First-principles data

- KInSe2 in C2/c: B3LYP heat of formation -1.1 eV/atom
- strontium hafnate in Pnma: PBE+D3 heat of formation -3.4 eV/atom; vs experiment: formation enthalpy -3.6969 eV/atom (298 K)